First-principles data

PBE run on WAs2 [C2/m], -0.8% biaxial strain in the (010) plane finished: V/N = 17.1 A^3/atom
PBEsol run on Ti2Fe4SnC [P4/mmm] finished: V/N = 11.4 A^3/atom